Simulation summary

r2SCAN+rVV10 predicts that La₃Au₃Bi₄ (space group I4̄3d, #220) has an E_f of -0.95 eV/atom.
r2SCAN+rVV10 predicts that RbTl₂Sn₂Cl₇ (space group Imm2, #44) has an E_f of -1.35 eV/atom.
r2SCAN+U gives RbTlUBr6 (space group P-31c) an E_f of -1.59 eV/atom.
r2SCAN+U predicts that KLiCeI₅ (space group C2/c, #15) has an E_f of -1.61 eV/atom.
DFT-r2SCAN gives MgHf₂C (space group R3̄m, #166) an E_f of -0.55 eV/atom.
DFT-r2SCAN gives WNi₁₂Ga₃ (space group P4/mmm, #123) an E_f of -0.24 eV/atom.
r2SCAN+rVV10 gives Y₂PtSb (space group Amm2, #38) an E_f of -1.27 eV/atom.
DFT-r2SCAN gives Ta₂NiB₂ (space group P4/mbm, #127) an E_f of -0.68 eV/atom.